Simulation summary

Q: What does r²SCAN+rVV10 give for Bi(HSeO₃)(SeO₃) (space group No. 9)?
A: The G is 18.7 GPa, the modulus of elasticity is 45.5 GPa, the lateral contraction ratio ν is 0.22, the D_calc is 5.45 g/cm^3, the K is 24.4 GPa and the elastic anisotropy index Aᵁ is 1.4.

Q: What does DFT-HSE06 give for TlCrBrCl₂ (space group No. 123)?
A: The calculated E_gap is 0.00 eV.

Task: estimate the DFT-r2SCAN result for SrMg₂Zn₂Ga₂ (space group No. 166).
Answer: imaginary dielectric function ε2 (interband only) at 3 eV 17 and imaginary dielectric function ε2 (interband only) at 5 eV 4.7

Task: estimate the DFT-r2SCAN result for strontium silicofluoride (space group No. 166).
Answer: average Bader volume of Sr 16.1 Å³, average Bader volume of Si 2.3 Å³ and average Bader volume of F 12.5 Å³

Task: estimate the DFT-r2SCAN result for Y₃Mg₃IrCuAl (space group No. 174).
Answer: Fermi-level density of states 0.80 per eV per atom

Q: What does DFT-r2SCAN give for K₂SrHgF₈ (space group No. 10)?
A: The total magnetic moment per atom is 0.17 μB/atom.

Q: What does DFT-r2SCAN give for Pd5AuGe (space group P4/mmm)?
A: The calculated band gap in the presence of spin-orbit coupling is 0.00 eV.

Task: estimate the DFT-r2SCAN result for RuGe4P4 (space group P1).
Answer: calculated Eg^dir 1.47 eV